First-principles data

HSE06 predicts that a nitrogen dopant on an oxygen site next to a tin dopant on an indium site (N$_\text{O}$–Sn$_\text{In}$) in cubic indium(III) oxide (charge +1, spin 1/2, on the In site with 6 O at a mean 2.18 Å, about C1 symmetry, nucleus: In with 5 O at 2.13 to 2.33 Å and 1 N at 2.22 Å, 2.22 Å from the atom with the most spin) (remark: the isotropic part lacks core polarization) has a smallest-magnitude principal component of the indium-115 hyperfine interaction of -139 MHz, a principal ¹¹⁵In hyperfine coupling constant of intermediate magnitude of -140 MHz and a largest-magnitude principal value of the ¹¹⁵In hyperfine tensor of -149 MHz.